Computed values

- alpha-gallium nitride, N-on-Ga antisite defect (NGa), charge +3, Cs symmetry, local vibrational mode: the 6th highest of 6, mostly of atoms other than the defect's N, in a phonon gap: r²SCAN (remark: its lab check passed, but had no case like this) harmonic wavenumber shift Δν for ¹⁵N-for-¹⁴N substitution at the defect's nitrogen atom -0.5 cm^-1